Within RPBE on rescaled r²SCAN geometries, one Cl atom captured by the Ta monovacancy in ditantalum nitride (Ta₂N) (P3̄1m) (remark: not checked against measurements; the lowest interstitial has a host atom off its site, which may take a high barrier to reach) is found to have a log10 of the vacancy-to-host-atom ratio at which half of the chlorine is trapped at 100 °C of -62.1, a log10 of the vacancy-to-host-atom ratio at which half of the chlorine is trapped at 400 °C of -34.8 and a log10 of the vacancy-to-host-atom ratio at which half of the chlorine is trapped at 800 °C of -22.1.
One Cl atom captured by the Al monovacancy in ScAl (Pm3̄m) was studied in r²SCAN+rVV10 on rescaled r²SCAN geometries (remark: not checked against measurements), where its log10 of the vacancy-to-host-atom ratio at which half of the chlorine is trapped at 100 °C equals -29.6, its log10 of the vacancy-to-host-atom ratio at which half of the chlorine is trapped at 400 °C equals -16.8 and its log10 of the vacancy-to-host-atom ratio at which half of the chlorine is trapped at 800 °C equals -10.8.
Within PBEsol on rescaled r²SCAN geometries, Cl trapped at a vacancy in Pd (Fm-3m) (remark: not checked against measurements; run without spin, though r2SCAN would give the crystal moments) is found to have a log10 of the vacancy-to-host-atom ratio at which half of the chlorine is trapped at 100 °C of -48.2, a log10 of the vacancy-to-host-atom ratio at which half of the chlorine is trapped at 400 °C of -27.6 and a log10 of the vacancy-to-host-atom ratio at which half of the chlorine is trapped at 800 °C of -18.1.
Within r2SCAN meta-GGA, Cl trapped at a vacancy of Al in OsAl (Pm-3m) (remark: not checked against measurements; the lone vacancy reconstructs, with one Os atom moved from its own site to a site of Al) is found to have a log10 of the vacancy-to-host-atom ratio at which half of the chlorine is trapped at 100 °C of -62.3, a log10 of the vacancy-to-host-atom ratio at which half of the chlorine is trapped at 400 °C of -34.8 and a log10 of the vacancy-to-host-atom ratio at which half of the chlorine is trapped at 800 °C of -22.1.